## FeO4Y [I4_1/amd]
r2SCAN+U results
bulk modulus: 127 GPa

## MoNiP [Pnma]
r²SCAN results
bulk modulus: 252 GPa

## Mg5Pd6Pt [Immm]
r²SCAN results
bulk modulus: 121 GPa

## ScMgRh2 [P4/mmm]
r²SCAN results
bulk modulus: 140 GPa

## TiPt5 [Cmmm]
r²SCAN results
bulk modulus: 257 GPa

## GaIrSn [I4/mmm]
r²SCAN results
bulk modulus: 135 GPa

## Al7Au2Sc3 [R-3m]
r²SCAN results
bulk modulus: 105 GPa

## Mg2Pd4SbSn [R-3m]
r²SCAN results
bulk modulus: 119 GPa

## Au6PdZn [I4/mmm]
r²SCAN results
bulk modulus: 150 GPa

## Cu2(OH)3Cl [P21/m]
r2SCAN+rVV10 results
bulk modulus: 50 GPa

## NiIr2O6 [P42/mnm]
r2SCAN+U results
bulk modulus: 238 GPa

## C2Cs2Pt [P-3m1]
r²SCAN results
bulk modulus: 37 GPa

## Fe4K14O13 [P2_1/c]
r2SCAN+U results
bulk modulus: 46 GPa

## KO8PrS2 [P-1]
r²SCAN results
bulk modulus: 50 GPa

## BaO6RhSr2 [P2_1/c]
r²SCAN results
bulk modulus: 96 GPa

## B2Os2Pr [Fddd]
r²SCAN results
bulk modulus: 204 GPa